Crystal, Space group, System, Theory, Result
rock-salt hafnium mononitride, -, at 6 GPa, PBEsol+SOC, density of states within about 0.2 eV of the Fermi level 0.290 states/eV per atom; mean Fermi velocity 11.06 10⁵ m/s
Ni3S2, R32, -3% biaxial strain in the (0001) plane, PBE, "density of states within about 0.2 eV of the Fermi level 0.416 states/eV per atom; energy relative to the unstrained cell 22.35 meV/atom; mean in-plane stress, positive in tension -9.220 GPa"
TaNb2CO2, No. 8, -, AM05, density of states within about 0.2 eV of the Fermi level 0.497 states/eV per atom
W2MoCrC4, No. 25, -, PBEsol, density of states within about 0.2 eV of the Fermi level 0.219 states/eV per atom
Fe4Ni, No. 69, -0.5% biaxial strain in the (001) plane, LDA, "density of states within about 0.2 eV of the Fermi level 1.140 states/eV per atom; spin polarisation near the Fermi level 10.79 %; largest spin moment on one atom 2.022 μB; energy relative to the unstrained cell 0.786 meV/atom; mean in-plane stress, positive in tension -2.310 GPa"
WMo3N4, No. 164, -1.5% uniaxial strain along [0001], revPBE, density of states within about 0.2 eV of the Fermi level 0.369 states/eV per atom
Ba2RuTaO6, No. 123, +3% biaxial strain in the (001) plane, WC, density of states within about 0.2 eV of the Fermi level 0.306 states/eV per atom; spin polarisation near the Fermi level -43.18 %; largest spin moment on one atom 0.883 μB
Ca3Y3Sn2, Pmmm, on the lattice of Ca3La3Sn2, revPBE, density of states within about 0.2 eV of the Fermi level 1.090 states/eV per atom
alpha-molybdenum disilicide, No. 139, +1.6% uniaxial strain along [110], PBEsol+SOC, density of states within about 0.2 eV of the Fermi level 0.087 states/eV per atom
Li4AgCuBi2, R3m, -, PBE, density of states within about 0.2 eV of the Fermi level 0.060 states/eV per atom
MoSi4C5, P3m1, +2.4% uniaxial strain along [11-20], PBEsol, "density of states within about 0.2 eV of the Fermi level 0.164 states/eV per atom; energy relative to the unstrained cell 6.708 meV/atom; uniaxial stress, positive in tension 8.701 GPa"
TaNbN2, No. 8, -, r²SCAN+rVV10, density of states within about 0.2 eV of the Fermi level 0.234 states/eV per atom